Calculated properties

scalar-relativistic ωB97M-V run on isolated system of one neutral oxygen atom and one neutral platinum atom, zero of energy at infinitely separated atoms, lowest electronic state obtained (remark: not checked against measurements) finished: interaction energy (0.5 Å apart) = 937.8 eV, interaction energy (0.6 Å apart) = 507.7 eV, interaction energy (0.7 Å apart) = 280.5 eV
scalar-relativistic CCSD(T) run on an isolated pair of neutral Y and Pt atoms, lowest electronic state found, relative to the separate atoms (remark: not checked against measurements) finished: interaction energy (0.35 Å apart) = 10280.0 eV, interaction energy (0.4 Å apart) = 7077.7 eV, interaction energy (0.8 Å apart) = 653.0 eV, interaction energy (0.9 Å apart) = 393.0 eV, interaction energy (1 Å apart) = 238.7 eV
scalar-relativistic Hartree-Fock run on isolated system of one neutral fluorine atom and one neutral rhodium atom, zero of energy at infinitely separated atoms, lowest electronic state obtained (remark: not checked against measurements) finished: interaction energy (0.2 Å apart) = 7661.3 eV, interaction energy (0.25 Å apart) = 4749.2 eV, interaction energy (0.3 Å apart) = 3090.1 eV, interaction energy (0.35 Å apart) = 2109.5 eV, interaction energy (0.4 Å apart) = 1501.7 eV, interaction energy (0.45 Å apart) = 1098.6 eV
scalar-relativistic LDA run on isolated system of one neutral copper atom and one neutral selenium atom, zero of energy at infinitely separated atoms, lowest electronic state obtained (remark: not checked against measurements) finished: interaction energy (0.25 Å apart) = 10040.4 eV, interaction energy (0.3 Å apart) = 6626.7 eV, interaction energy (0.35 Å apart) = 4379.2 eV, interaction energy (0.4 Å apart) = 2989.5 eV, interaction energy (0.45 Å apart) = 2126.5 eV, interaction energy (0.5 Å apart) = 1553.6 eV
scalar-relativistic PBE0 run on isolated system of one neutral vanadium atom and one neutral zirconium atom, zero of energy at infinitely separated atoms, lowest electronic state obtained (remark: not checked against measurements) finished: interaction energy (0.6 Å apart) = 881.6 eV, interaction energy (0.7 Å apart) = 520.3 eV, interaction energy (0.8 Å apart) = 302.5 eV, interaction energy (0.9 Å apart) = 177.9 eV, interaction energy (1 Å apart) = 107.8 eV, interaction energy (1.1 Å apart) = 64.60 eV
scalar-relativistic LDA run on isolated system of one neutral sodium atom and one neutral iridium atom, zero of energy at infinitely separated atoms, lowest electronic state obtained (remark: not checked against measurements; lacks spin-orbit coupling, which matters here) finished: interaction energy (1.5 Å apart) = 8.244 eV, interaction energy (1.6 Å apart) = 5.147 eV, interaction energy (1.8 Å apart) = 0.975 eV, interaction energy (2 Å apart) = -1.010 eV, interaction energy (2.2 Å apart) = -2.033 eV
scalar-relativistic LDA run on isolated system of one neutral hydrogen atom and one neutral barium atom, zero of energy at infinitely separated atoms, lowest electronic state obtained (remark: not checked against measurements) finished: interaction energy (0.6 Å apart) = 91.25 eV, interaction energy (0.7 Å apart) = 57.36 eV, interaction energy (0.8 Å apart) = 36.49 eV, interaction energy (0.9 Å apart) = 23.43 eV, interaction energy (1 Å apart) = 15.10 eV, interaction energy (1.1 Å apart) = 9.632 eV
scalar-relativistic ωB97M-V run on isolated system of one neutral fluorine atom and one neutral hafnium atom, zero of energy at infinitely separated atoms, lowest electronic state obtained (remark: not checked against measurements; lacks spin-orbit coupling, which matters here) finished: interaction energy (0.8 Å apart) = 160.7 eV, interaction energy (0.9 Å apart) = 93.55 eV, interaction energy (1 Å apart) = 54.65 eV, interaction energy (1.1 Å apart) = 30.96 eV, interaction energy (1.2 Å apart) = 16.01 eV, interaction energy (1.3 Å apart) = 6.452 eV
scalar-relativistic r²SCAN run on isolated system of one neutral tellurium atom and one neutral mercury atom, zero of energy at infinitely separated atoms, lowest electronic state obtained (remark: not checked against measurements) finished: interaction energy (1.5 Å apart) = 39.20 eV, interaction energy (1.6 Å apart) = 25.32 eV, interaction energy (1.8 Å apart) = 10.13 eV, interaction energy (2 Å apart) = 3.555 eV, interaction energy (2.2 Å apart) = 0.872 eV, interaction energy (2.4 Å apart) = -0.032 eV
scalar-relativistic Hartree-Fock run on isolated system of one neutral nickel atom and one neutral bismuth atom, zero of energy at infinitely separated atoms, lowest electronic state obtained (remark: not checked against measurements; lacks spin-orbit coupling, which matters here) finished: interaction energy (1 Å apart) = 203.7 eV, interaction energy (1.1 Å apart) = 130.4 eV, interaction energy (1.2 Å apart) = 84.25 eV, interaction energy (1.3 Å apart) = 55.46 eV, interaction energy (1.4 Å apart) = 37.24 eV, interaction energy (1.5 Å apart) = 25.09 eV
scalar-relativistic MP2 run on isolated system of one neutral argon atom and one neutral yttrium atom, zero of energy at infinitely separated atoms, lowest electronic state obtained (remark: not checked against measurements) finished: interaction energy (0.8 Å apart) = 313.0 eV, interaction energy (0.9 Å apart) = 207.2 eV, interaction energy (1 Å apart) = 137.8 eV, interaction energy (1.1 Å apart) = 94.04 eV, interaction energy (1.2 Å apart) = 65.95 eV, interaction energy (1.3 Å apart) = 45.91 eV
scalar-relativistic MP2 run on isolated system of one neutral beryllium atom and one neutral potassium atom, zero of energy at infinitely separated atoms, lowest electronic state obtained (remark: not checked against measurements) finished: interaction energy (1.3 Å apart) = 11.05 eV, interaction energy (1.4 Å apart) = 8.398 eV, interaction energy (1.5 Å apart) = 6.656 eV, interaction energy (1.6 Å apart) = 5.404 eV, interaction energy (1.8 Å apart) = 3.584 eV, interaction energy (2 Å apart) = 2.355 eV
scalar-relativistic ωB97M-V run on isolated system of one neutral manganese atom and one neutral gold atom, zero of energy at infinitely separated atoms, lowest electronic state obtained (remark: not checked against measurements) finished: interaction energy (0.7 Å apart) = 744.6 eV, interaction energy (0.8 Å apart) = 428.4 eV, interaction energy (0.9 Å apart) = 256.6 eV, interaction energy (1 Å apart) = 158.4 eV, interaction energy (1.1 Å apart) = 100.1 eV, interaction energy (1.2 Å apart) = 64.89 eV
scalar-relativistic ωB97M-V run on isolated system of one neutral strontium atom and one neutral mercury atom, zero of energy at infinitely separated atoms, lowest electronic state obtained (remark: not checked against measurements) finished: interaction energy (0.35 Å apart) = 10310.6 eV, interaction energy (0.4 Å apart) = 7112.3 eV, interaction energy (0.45 Å apart) = 4998.3 eV, interaction energy (0.5 Å apart) = 3554.9 eV, interaction energy (0.6 Å apart) = 1930.3 eV, interaction energy (0.7 Å apart) = 1131.5 eV
scalar-relativistic MP2 run on isolated system of one neutral beryllium atom and one neutral tantalum atom, zero of energy at infinitely separated atoms, lowest electronic state obtained (remark: not checked against measurements; lacks spin-orbit coupling, which matters here) finished: interaction energy (0.7 Å apart) = 155.8 eV, interaction energy (0.8 Å apart) = 94.74 eV, interaction energy (0.9 Å apart) = 57.91 eV, interaction energy (1 Å apart) = 35.70 eV, interaction energy (1.1 Å apart) = 22.45 eV, interaction energy (1.2 Å apart) = 14.64 eV
scalar-relativistic r²SCAN run on an isolated pair of neutral Be and Ti atoms, lowest electronic state found, relative to the separate atoms (remark: not checked against measurements; r2SCAN's free Ti atom has a configuration that isn't the lowest in CCSD(T)) finished: interaction energy (0.6 Å apart) = 146.2 eV, interaction energy (0.7 Å apart) = 89.49 eV, interaction energy (0.8 Å apart) = 53.88 eV, interaction energy (0.9 Å apart) = 32.26 eV, interaction energy (1 Å apart) = 19.60 eV, interaction energy (1.1 Å apart) = 12.34 eV
scalar-relativistic MP2 run on isolated system of one neutral tellurium atom and one neutral thallium atom, zero of energy at infinitely separated atoms, lowest electronic state obtained (remark: not checked against measurements; lacks spin-orbit coupling, which matters here) finished: interaction energy (1.2 Å apart) = 149.1 eV, interaction energy (1.3 Å apart) = 96.23 eV, interaction energy (1.4 Å apart) = 62.40 eV, interaction energy (1.5 Å apart) = 40.42 eV, interaction energy (1.6 Å apart) = 25.93 eV, interaction energy (1.8 Å apart) = 9.766 eV
scalar-relativistic MP2 run on an isolated pair of neutral Cr and Tl atoms, lowest electronic state found, relative to the separate atoms (remark: not checked against measurements; lacks spin-orbit coupling, which matters here; less sure, as one determinant describes the pair poorly) finished: interaction energy (1.5 Å apart) = 24.91 eV
scalar-relativistic Hartree-Fock run on isolated system of one neutral neon atom and one neutral zirconium atom, zero of energy at infinitely separated atoms, lowest electronic state obtained (remark: not checked against measurements) finished: interaction energy (0.2 Å apart) = 7656.4 eV, interaction energy (0.25 Å apart) = 4794.5 eV, interaction energy (0.3 Å apart) = 3132.9 eV, interaction energy (0.35 Å apart) = 2134.6 eV, interaction energy (0.4 Å apart) = 1514.1 eV, interaction energy (0.45 Å apart) = 1111.6 eV
scalar-relativistic PBE0 run on isolated system of one neutral gallium atom and one neutral bismuth atom, zero of energy at infinitely separated atoms, lowest electronic state obtained (remark: not checked against measurements) finished: interaction energy (0.35 Å apart) = 8914.4 eV, interaction energy (0.4 Å apart) = 6152.6 eV, interaction energy (0.45 Å apart) = 4357.8 eV, interaction energy (0.5 Å apart) = 3114.7 eV, interaction energy (0.6 Å apart) = 1652.6 eV, interaction energy (0.7 Å apart) = 944.8 eV
scalar-relativistic LDA run on isolated system of one neutral phosphorus atom and one neutral calcium atom, zero of energy at infinitely separated atoms, lowest electronic state obtained (remark: not checked against measurements) finished: interaction energy (0.45 Å apart) = 938.6 eV, interaction energy (0.5 Å apart) = 701.7 eV, interaction energy (0.6 Å apart) = 423.4 eV, interaction energy (0.7 Å apart) = 277.7 eV, interaction energy (0.8 Å apart) = 187.6 eV, interaction energy (0.9 Å apart) = 122.5 eV
scalar-relativistic MP2 run on isolated system of one neutral cadmium atom and one neutral hafnium atom, zero of energy at infinitely separated atoms, lowest electronic state obtained (remark: not checked against measurements; lacks spin-orbit coupling, which matters here) finished: interaction energy (1.8 Å apart) = 9.909 eV, interaction energy (2 Å apart) = 4.559 eV, interaction energy (2.2 Å apart) = 2.190 eV, interaction energy (2.4 Å apart) = 0.660 eV, interaction energy (2.6 Å apart) = 0.129 eV, interaction energy (2.8 Å apart) = -0.072 eV
scalar-relativistic LDA run on isolated system of one neutral sodium atom and one neutral argon atom, zero of energy at infinitely separated atoms, lowest electronic state obtained (remark: not checked against measurements) finished: interaction energy (0.4 Å apart) = 955.8 eV, interaction energy (0.45 Å apart) = 725.4 eV, interaction energy (0.5 Å apart) = 539.7 eV, interaction energy (0.6 Å apart) = 303.5 eV, interaction energy (0.7 Å apart) = 181.3 eV, interaction energy (0.8 Å apart) = 115.5 eV
scalar-relativistic ωB97M-V run on isolated system of one neutral beryllium atom and one neutral zinc atom, zero of energy at infinitely separated atoms, lowest electronic state obtained (remark: not checked against measurements) finished: interaction energy (0.8 Å apart) = 55.99 eV, interaction energy (0.9 Å apart) = 36.37 eV, interaction energy (1 Å apart) = 24.79 eV, interaction energy (1.1 Å apart) = 17.51 eV, interaction energy (1.2 Å apart) = 12.68 eV, interaction energy (1.3 Å apart) = 9.175 eV